Computed values

compound; space group; system; theory; remark; ¹¹⁹Sn isotropic hyperfine parameter [MHz]; anisotropic ¹¹⁹Sn hyperfine coupling constant b (A∥ = a + 2b) [MHz]
Ge; -; Sn-H pair (Sn(Ge)–H(i)), at the measured lattice, charge 0, spin 1/2, about C3v symmetry, nucleus: Sn with 4 Ge at 2.60 to 2.84 Å, part of the defect and with the most spin; HSE; "this charge is never the stable one; sensitive to the k-mesh; rough, as it's sensitive to the k-mesh; the isotropic part lacks core polarization"; -2120; -252
rutile O2Sn; -; Os-for-Sn substitution, charge +1, spin 3/2, about D2h symmetry, nucleus: Sn with 6 O at 2.05 to 2.11 Å, 3.21 Å from the atom with the most spin, mean of 2 alike; HSE; the isotropic part lacks core polarization; -207; -6.39
GaN; -; Fe-Sn pair (Fe(Ga)–Sn(Ga)), charge 0, spin 2, about Cs symmetry, nucleus: Sn with 4 N at 2.00 to 2.07 Å, part of the defect, 3.25 Å from the atom with the most spin; PBEsol on HSE06 geometries; the isotropic part lacks core polarization; 65.0; -1.00
bixbyite In2O3; Ia-3; Sn-Zn pair (Sn(In)–Zn(In)), charge +1, spin 1/2, on the In site with 6 O at a mean 2.19 Å and the In site with 6 O at a mean 2.19 Å, about C1 symmetry, nucleus: Sn with 6 O at 2.06 to 2.14 Å, part of the defect, 5.67 Å from the atom with the most spin; DD-PBE0 on HSE06 geometries; "a lower, rearranged state exists; the isotropic part lacks core polarization"; 1.72; -0.15
monoclinic HfO2; -; Sn-Y pair (Sn(Hf)–Y(Hf)), charge +1, spin 1, about C1 symmetry, nucleus: Sn with 6 O at 2.00 to 2.13 Å, part of the defect, 4.52 Å from the atom with the most spin; r²SCAN on HSE06 geometries; the isotropic part lacks core polarization; 47.4; 2.32
diamond cubic Si; Fd-3m; S on Si's site next to Sn on Si's site, charge +1, spin 1/2, about C3v symmetry, nucleus: Sn with 3 Si at 2.53 Å and 1 S at 2.65 Å, part of the defect, 4.03 Å from the atom with the most spin; DD-PBE0 on HSE06 geometries; "probably depends on the cell's size; the isotropic part lacks core polarization"; -7.54; -53.1
alpha-quartz SiO2; P3221; Sn on Si's site next to interstitial Li, charge 0, spin 1/2, about C1 symmetry, nucleus: Sn with 4 O at 1.96 to 2.11 Å, part of the defect and with the most spin; DD-PBE0 on HSE06 geometries; the isotropic part lacks core polarization; -15697; -235
InP; -; Sn-vacancy pair (Sn(In)–V(P)), charge +1, spin 1/2, about Cs symmetry, nucleus: Sn with 3 P at 2.61 Å, part of the defect, 3.85 Å from the atom with the most spin; DD-PBE0 on HSE06 geometries; "this charge is never the stable one; the isotropic part lacks core polarization"; -4850; -41.6